Calculated properties

With r2SCAN + dilute-defect thermodynamics, we obtain for antisite copper on the aluminum sublattice in Al3Cu2 [P-3m1] (Al site with multiplicity 1 and Wyckoff letter a) (remark: not checked against measurements) an E_f,eff (low T, stoichiometric composition) of 0.30 eV.
Calculations on interstitial Al in Mo3Al [Pm-3n] with RPBE + dilute-defect thermodynamics (remark: not checked against measurements; a host atom left its site as it relaxed; may not be converged with the cell's size) yield an E_f,eff (low T, stoichiometric composition) of 6.76 eV.